DFT results

r²SCAN+rVV10 predicts that SiMe3(OH) adsorbed on bare TiN(100) (coverage 0.86 per nm², intact) has a shortest adsorbate–surface O–Ti distance of 2.23 angstrom and a largest change in Si–O bond distance upon adsorption of 0.023 angstrom.